Computed values

| Compound | System | Method | Remark | Result |
|---|---|---|---|---|
| a free-standing (101) film of 8 cation layers cut from polar orthorhombic (Pca21) HfO2 | polar axis c, with 1 H2O taken up on each face and 1 × (H⁺ taken off on the positive face and H⁺ added on the negative face) per 36 Å² cell | HSE06 on r²SCAN+rVV10 geometries | not checked against measurements | surface energy σ (mean of both faces, relative to the crystal and free H2O at 0 K) 0.9 J m-2; formation energy relative to monoclinic P21/c bulk and gas-phase H2O at 0 K 321.6 meV per cation; parent-crystal ΔE vs. bulk monoclinic (P21/c) 72.4 meV per cation; ΔE_ads per cell for H2O on the clean film (negative for exothermic adsorption) -4.751 eV |
| a free-standing (001) film of 6 cation layers cut from polar orthorhombic (Pca21) Hf0.5Zr0.5O2 | polar axis c, Hf and Zr in alternate planes, with 1 × (O replaced by N on the positive face and H⁺ added on the negative face) per 26 Å² cell | r²SCAN on r²SCAN+rVV10 geometries | not checked against measurements | surface energy σ (mean of both faces, relative to the crystal and free NH3 and H2O at 0 K) 2.4 J m-2; E_rel w.r.t. bulk monoclinic P21/c, NH3(g) and H2O(g) at 0 K 720.9 meV per cation; parent-crystal ΔE vs. bulk monoclinic (P21/c) 55.3 meV per cation |
| isolated slab with 3 metal-atom layers built from bulk ferroelectric Pca21 ZrO2 in the (111) orientation | polar along c, each face carrying 4 H2O per 46 Å² cell, with 1 H⁺ fewer on the positive face and 1 more on the negative face | r²SCAN+rVV10 | not checked against measurements | surface energy σ (mean of both faces, relative to the crystal and free H2O at 0 K) -0.3 J m-2; formation energy relative to monoclinic P21/c bulk and gas-phase H2O at 0 K -111.3 meV per cation; parent-crystal ΔE vs. bulk monoclinic (P21/c) 34.8 meV per cation; ΔE_ads per cell for H2O on the clean film (negative for exothermic adsorption) -10.443 eV |